crystal; system; method; remark; result
monoclinic Ag₃VO₄; biaxially strained by -1.5% in the (001) plane; hybrid DFT (HSE06); -; calculated smallest direct gap 2.480 eV
titanium nitride (TiN); uniaxially strained by -1% along [001]; MEAM (force field); without LO-TO splitting; highest zone-center phonon 508 cm-1